DFT results

crystal & symmetry & case & theory & result & measured \\
\hline
tetragonal tungsten disilicide & I4/mmm, #139 & (001) surface plane, 7.8 Å thick layer & PW91 & E_vac − E_F 4.55 eV & WSi2 (I4/mmm): work function = 4.7 eV (300 K) \\
Hf4Sn2SiGeO16 & P-4m2 & - & MACE-MPA-0 (machine-learned potential) & cell volume per atom 12.5 Å^3/atom & - \\